First-principles data

With r2SCAN+D4, we obtain for BaSrCa2O2Te2 (space group P3m1) (biaxially strained by +3.6% in the (0001) plane) a total (electronic + ionic) dielectric constant of 17.9.
Calculations on HfAg5 (space group P4/mmm) (biaxially strained by -1% in the (001) plane) with DFT (r2SCAN) (remark: without LO-TO splitting) yield an ω_max(Γ) of 163 cm-1.
With MACE-MPA-0 (machine-learned potential), we obtain for Pt4Ni6LiAu (space group I4/mmm) (lattice fixed to that of Pt4Pd6LiAu) a lowest zone-center optical phonon frequency (negative if imaginary) of 40.13 cm-1.
Calculations on ordered Mg0.2Cd0.8O (space group I-4) with B3LYP yield a computed minimum direct band gap of 1.985 eV.
Calculations on HfTiNi2W2 (space group Imm2) with r2SCAN+rVV10 yield a formation energy per atom of -0.06 eV atom⁻¹.
Calculations on Ag2AuTlTiO4 (space group P-42m) with DFT (LDA) (remark: doubtful: it includes the strain energy of another functional's geometry) yield a formation energy per atom of -0.88 eV atom⁻¹.
With DFT (r2SCAN), we obtain for LiIrSe2 (space group R-3m) (+3% biaxial strain in the (11-20) plane, other dimensions held) (remark: doubtful) a direction-averaged optical dielectric constant of 11.00 and a directionally averaged long-wavelength refractive index of 3.316.
Calculations on B2 TiRu (space group Pm-3m) (-4.5% uniaxial strain along [111], other dimensions held) with DFT (r2SCAN) yield a DOS within ~0.2 eV of EF of 0.227 states/eV per atom, a mean Fermi velocity ⟨vF⟩ of 7.864 10⁵ m/s, a strain energy Es of 36.10 meV atom⁻¹ and a uniaxial stress (tension positive) of -18.81 GPa.